Q: What does r2SCAN shifted to the HSE06 gap + SOC give for dicalcium plumbide [Pnma]?
A: The refractive index in the long-wavelength limit is 4.08, the optical permittivity ε_opt is 16.6, the RI at 589 nm is 3.84, the Δn (long-wavelength limit) is 0.226, the birefringence at a wavelength of 589 nm is 0.296 and the direct absorption onset at α = 1 μm⁻¹ is 0.85 eV.

Task: estimate the r2SCAN+U result for ZnFeSiO₄ [Cmcm].
Answer: maximum spin moment within an atomic sphere 3.47 Bohr magnetons, average spin splitting in the highest 1 eV of occupied states 0.003 eV, avg. spin splitting (CBM to CBM + 1 eV) 0.005 eV and total energy of the lowest non-AM ordering minus that of the lowest AM ordering 0.1 meV per magnetic atom